| compound | system | method | remark | result |
|---|---|---|---|---|
| chlorinated monoclinic HfO2(-111), with 2.3 terminal Cl and 6.9 bridging Cl per nm² | reaction Cl* + Hf(MeCp)2Me(OMe) → Me* + Hf(MeCp)2Cl(OMe) (Hf(MeCp)2Me(OMe) = methoxo(methyl)bis(methylcyclopentadienyl)hafnium), 1.31 nm² cell, gas at 10 Pa | transition-state theory on r²SCAN+rVV10 | not checked against measurements; includes the strain of a crowded layer | E_a for desorption of the gaseous product (Arrhenius, 250 °C) 0.56 eV; lg(A/s⁻¹), desorption of the gaseous product, T = 250 °C 18.0; log10 of the desorption rate constant of the gaseous product in s⁻¹ at 250 °C 12.6 |
| dried amorphous SiO2, with strained, exposed Si and 1.4 free OH per nm² | reaction Ru(tmm)(CO)3 → Ru(tmm)(CO)2* + CO (Ru(tmm)(CO)3 = tricarbonyl(trimethylenemethane)ruthenium) at a full inhibitor layer of butanethiol (bound by BuSH → C4H9S* + H*; 0.7 per nm²), 1.45 nm² cell | ωB97M-V//r²SCAN+rVV10 | not checked against measurements; one patch of a glass that a learned potential made; the slab has a lower form | ΔE_rxn (separated reactants → adsorbed products) 0.49 eV; overall reaction energy, separated reactants to separated products 0.74 eV |
| amorphous Si3N4 with 4.3 NH2 and 4.3 NH per 100 Å² of surface | reaction N-H* + Ni(dmap)2 → N-Ni(dmap)* + Hdmap (Ni(dmap)2 = bis(1-dimethylamino-2-propoxo)nickel), 2.33 nm² cell, gas at 10 Pa | transition-state theory on rev-vdW-DF2//r²SCAN+rVV10 | this method missed its lab check on sticking probabilities; a lower, reacted state exists; a structure isn't fully relaxed; an upper limit; its edge-sharing tetrahedra may be unusually reactive; its electronic state is in doubt; one patch of a glass that a learned potential made; the slab has a lower form | log₁₀ of the net reaction rate per surface site (s⁻¹) at 150 °C, side reactions ignored -3.6; log₁₀ of the net reaction rate per surface site (s⁻¹) at 250 °C, side reactions ignored -3.2; log₁₀ of the net reaction rate per surface site (s⁻¹) at 350 °C, side reactions ignored -2.8; log₁₀ of the net reaction rate per surface site (s⁻¹) at 450 °C, side reactions ignored -2.5 |
| 4H-SiC(0001), with one H on each top Si atom | reaction RuO4 → RuO3(H)* + O(H)* (in which its Ru-O bond parts, with what it took from the surface in brackets), 0.98 nm² cell, gas at 10 Pa | transition-state theory on HSE06-D3(BJ)//r²SCAN+rVV10 | r2SCAN+rVV10 missed its lab check on sticking probabilities; a structure isn't fully relaxed; on the hexagonally stacked one of this polytype's two terraces | log₁₀ of the net reaction rate per surface site (s⁻¹) at 150 °C, side reactions ignored -9.4; log₁₀ of the net reaction rate per surface site (s⁻¹) at 250 °C, side reactions ignored -5.3; log₁₀ of the net reaction rate per surface site (s⁻¹) at 350 °C, side reactions ignored -2.5; log₁₀ of the net reaction rate per surface site (s⁻¹) at 450 °C, side reactions ignored -0.5 |
| clean (110) facet of W | reaction Hf(MeCp)2Me2 → C14H19Hf* + H* (by C-H scission; Hf(MeCp)2Me2 = dimethylbis(methylcyclopentadienyl)hafnium) at a full inhibitor layer of acetylacetone (enol) (bound by Hacac → C5H7O2* + ½ H2; 2.7 per nm²), 1.48 nm² cell, gas at 10 Pa | transition-state theory on optB88-vdW//r²SCAN+rVV10 | not checked against measurements; a product has no bond to the surface, and might desorb; assumes that the H is carried off; with estimated vibrations | log₁₀ of the net reaction rate per surface site (s⁻¹) at 150 °C, side reactions ignored -15.7; log₁₀ of the net reaction rate per surface site (s⁻¹) at 250 °C, side reactions ignored -13.3; log₁₀ of the net reaction rate per surface site (s⁻¹) at 350 °C, side reactions ignored -11.7 |
| amorphous Al2O3 with 7.2 OH/nm² | reaction [C2H3O2]* + MoO2(acac)2 → acac* + [C2H3O2]MoO2(acac)* (MoO2(acac)2 = bis(acetylacetonato)dioxomolybdenum) at a full inhibitor layer of acetic acid (bound by AcOH + OH* → C2H3O2* + H2O; 5.4 per nm²), less one molecule per cell,, 1.11 nm² cell, gas at 10 Pa | transition-state theory on r²SCAN+rVV10 | not checked against measurements; from a constrained structure, not a true saddle; one patch of a glass that a learned potential made; the reference layer relaxed to a lower form; the slab has a lower form; with estimated vibrations | log10 of the frequency factor for reaction of the adsorbed molecule in s⁻¹ at 250 °C 10.2; log10 k_fwd (k_fwd in s⁻¹, adsorbed reactant) at 250 °C -13.1 |
| bare Cu(111) | reaction Hf(NMe2)4 → C8H23HfN4* + H* (by C-H scission; Hf(NMe2)4 = tetrakis(dimethylamido)hafnium) at a full inhibitor layer of isopropanol (bound by iPrOH → C3H7O* + ½ H2; 3.4 per nm²), 1.48 nm² cell | rev-vdW-DF2//r²SCAN+rVV10 | not checked against measurements | apparent activation energy relative to the separated reactants 0.77 eV; energy barrier with respect to the adsorbed state 1.24 eV; ΔE_rxn (separated reactants → adsorbed products) 0.69 eV |
| TiN(111), with a full layer of O in the places of the next N, and H on one O in three, carrying the product of O-H* + Mo(NMe2)4 → O-Mo(NMe2)3* + HNMe2 | H2 adsorbed, 0.93 nm² cell, gas at 10 Pa | transition-state theory on optB88-vdW//r²SCAN+rVV10 | not checked against measurements; the precursor's own reaction is doubtful | log10 of the fractional coverage of physisorbed or chemisorbed intact molecules in equilibrium with the gas at 250 °C, not counting reactions -7.3 |
| Cu2O(100) with bridging OH at an areal density of 5.6/nm², standing in for copper's native oxide | H2O adsorbed on a full inhibitor layer of ethanol (bound by EtOH + OH* → C2H5O* + H2O; 5.6 per nm²), 1.43 nm² cell, gas at 10 Pa | transition-state theory on rev-vdW-DF2//r²SCAN+rVV10 | r2SCAN+rVV10 missed its lab check on layers' densities and losses | log10 of the fractional coverage of physisorbed or chemisorbed intact molecules in equilibrium with the gas at 250 °C, not counting reactions -10.8 |
| Si(100)-(2×1), with one H on each dimer atom, carrying the product of Mo(PhEt)2 → Mo(PhEt)* + PhEt (with further changes of bonds) | reaction MoH2(PhEt)* + H2 → MoH2(H2)* + PhEt, 1.18 nm² cell | r²SCAN+rVV10 | a structure isn't fully relaxed; the precursor's own reaction is doubtful | bond distance of the new Mo-H bond in the final state 1.92 Å |
| clean (0001) facet of Ru | reaction Ru(tmm)(CO)3 → C7H5O3Ru* + H* (by C-H scission; Ru(tmm)(CO)3 = tricarbonyl(trimethylenemethane)ruthenium) at a full inhibitor layer of (tert-butyl)(dimethylamino)dimethylsilane (bound by SiMe2(tBu)(NMe2) → SiC8H20N* + ½ H2; 1.9 per nm²), 1.57 nm² cell | r²SCAN+rVV10 | not checked against measurements; an unconfirmed saddle; the inhibitors move aside, over an unknown barrier | apparent activation energy relative to the separated reactants 0.76 eV; energy barrier with respect to the adsorbed state 1.38 eV; transition-state energy difference between the inhibited and uninhibited surfaces (inhibited − uninhibited, each at its best site) 4.39 eV |
| hydroxylated monoclinic ZrO2 (-111) surface with a bridging OH density of 4.5 nm⁻² | reaction O-[C3H9Si]* + MoO2Cl2 → O-MoO2Cl* + [C3H9Si]Cl at a full inhibitor layer of (dimethylamino)trimethylsilane (bound by SiMe3(NMe2) + H* → SiC3H9* + C2H7N; 3.0 per nm²), 1.33 nm² cell, gas at 10 Pa | transition-state theory on HSE06-D3(BJ)//r²SCAN+rVV10 | not checked against measurements; from a constrained structure, not a true saddle; the top may be a constrained point on the way into the layer; with estimated vibrations | log₁₀ of the net reaction rate per surface site (s⁻¹) at 250 °C, side reactions ignored -7.1; log₁₀ of the net reaction rate per surface site (s⁻¹) at 400 °C, side reactions ignored -6.0; log₁₀ of the net reaction rate per surface site (s⁻¹) at 550 °C, side reactions ignored -5.2 |
| bare Mo(110) | reaction Ru(tmm)(CO)3 → Ru(tmm)(CO)2* + CO* (Ru(tmm)(CO)3 = tricarbonyl(trimethylenemethane)ruthenium) at a full inhibitor layer of butanal (bound by butanal → C4H7O* + ½ H2; 5.9 per nm²), less one molecule per cell,, 1.54 nm² cell, gas at 10 Pa | transition-state theory on optB88-vdW//r²SCAN+rVV10 | not checked against measurements; a spectator ligand has slipped on or left its metal; from a constrained structure, not a true saddle; the inhibitors move aside, over an unknown barrier; the top may be a constrained point on the way into the layer; the top may be too high; with estimated vibrations | log₁₀ of the net reaction rate per surface site (s⁻¹) at 150 °C, side reactions ignored -20.6; log₁₀ of the net reaction rate per surface site (s⁻¹) at 250 °C, side reactions ignored -17.1 |
| θ-TaN(0001) slab with a complete layer of NH sitting where the next N atoms would be | bis(ethylcyclopentadienyl)ruthenium adsorbed, 0.89 nm² cell | RPBE//r²SCAN+rVV10 | not checked against measurements; a structure isn't fully relaxed; crowded by its periodic images; its electronic state is in doubt | adsorption energy for molecular (undissociated) adsorption, negative if favorable 0.49 eV |
| model Ru native oxide: disordered RuO2 overlayer on Ru(0001), 3.8 OH per nm² | bis(cyclopentadienyl)dimethylhafnium adsorbed, 1.57 nm² cell | r²SCAN+rVV10 | a lower, reacted state exists; one patch of a glass that a learned potential made | shortest distance from the molecule's C to the surface's Ru 2.11 Å; largest Hf-C bond stretch on adsorption 9 %; sum of the Bader net atomic charges over the adsorbed molecule 0.54 e |
| AlN(0001), with NH2 on three in four of the top Al atoms and NH3 on the rest, carrying the product of N-H* + RuCp2 → N-Ru(C5H5)* + CpH | H2 adsorbed, 1.00 nm² cell | optB88-vdW//r²SCAN+rVV10 | not checked against measurements; the polar slab has an unscreened field; the reference surface relaxed to a lower form | adsorption energy for molecular (undissociated) adsorption, negative if favorable -0.10 eV |
| Si0.5Ge0.5(100), with OH on each dimer's Si and H on its Ge, on alternate sides of the row | reaction Ge-H* + MoOCl4 → Ge-MoOCl3* + HCl, 1.22 nm² cell | HSE06-D3(BJ)//r²SCAN+rVV10 | r2SCAN+rVV10 missed its lab check on barriers; an electron probably moves on adsorption; one random arrangement of the alloy | energy barrier with respect to the adsorbed state 1.00 eV |
| bare CoSi2(111), ending in a Si-Co-Si trilayer | reaction [C5H14NSi]* + Ru(tmm)(CO)3 → [C5H14NSi]Ru(tmm)(CO)2* + CO (Ru(tmm)(CO)3 = tricarbonyl(trimethylenemethane)ruthenium) at a full inhibitor layer of (dimethylamino)trimethylsilane (bound by SiMe3(NMe2) → SiC5H14N* + H*; 2.7 per nm²), 1.10 nm² cell, gas at 10 Pa | transition-state theory on r²SCAN+rVV10 | not checked against measurements; from a constrained structure, not a true saddle; the final products' energy is unknown; with estimated vibrations | log₁₀ of the net reaction rate per surface site (s⁻¹) at 150 °C, side reactions ignored -42.1; log₁₀ of the net reaction rate per surface site (s⁻¹) at 250 °C, side reactions ignored -34.6; log₁₀ of the net reaction rate per surface site (s⁻¹) at 350 °C, side reactions ignored -29.5 |
| hydroxylated wurtzite ZnO(0001), with 5.6 bridging OH per nm² | reaction [C4H9S]* + Hf(NMe2)4 → NMe2* + [C4H9S]Hf(NMe2)3 (Hf(NMe2)4 = tetrakis(dimethylamido)hafnium) at a full inhibitor layer of butanethiol (bound by BuSH + OH* → C4H9S* + H2O; 5.5 per nm²), 1.44 nm² cell, gas at 10 Pa | transition-state theory on r²SCAN+rVV10 | not checked against measurements; from a constrained structure, not a true saddle; the final products' energy is unknown; the polar slab has an unscreened field; with estimated vibrations | log₁₀ of the net reaction rate per surface site (s⁻¹) at 150 °C, side reactions ignored -79.5; log₁₀ of the net reaction rate per surface site (s⁻¹) at 250 °C, side reactions ignored -65.7; log₁₀ of the net reaction rate per surface site (s⁻¹) at 350 °C, side reactions ignored -56.4 |